First-principles data

| formula | symmetry | case | functional | remark | result |
|---|---|---|---|---|---|
| magnesium silicon arsenide (MgSiAs$_2$) | R$\bar{3}$m | ε$_{biax}$ = +1% in the (0001) plane | MACE-MPA-0 (machine-learned potential) | without LO-TO splitting | highest optical phonon frequency at Γ 279 cm-1 |
| Pb2Ir2O5 | P4/mmm | - | PBEsol | - | volume 13.7 Å³/atom |
| Ge1 Hf1 N8 Si3 Sn1 | Pm | at a pressure of 3 GPa | HSE06@PBE | - | calculated lowest direct bandgap 3.316 eV |
| bismuth scandate (BiScO$_3$) | Pm$\bar{3}$m | - | PBEsol | - | formation enthalpy -2.11 eV per atom |
| Al1 In1 N4 Sc2 | P2/m | under biaxial strain of -1.5% in the (001) plane, other dimensions fixed | HSE06 | - | calculated E$_g$ 2.52 eV |
| K3ZnH5 | I4/mcm | +1.5% biaxial strain in the (001) plane | PBEsol | - | relative change in the (001) interplanar spacing -0.935 % |
| As1 O6 Pb1 Sb1 | P312 | ε$_{biax}$ = -2.4% in the (0001) plane | LDA | - | calculated lowest direct bandgap 2.705 eV |
| Mo4 S7 Se1 | P3m1 | - | PBE+D3(BJ) | - | unit-cell parameter a 3.163 Å; lattice constant c 24.30 Å; mass density 5.418 g cm⁻³; nearest-neighbor distance averaged over all atoms 2.410 Å; shortest Mo–neighbor distance in the first coordination shell 2.393 Å; maximum first-shell Mo–neighbour separation r$_{max}$ 2.515 Å |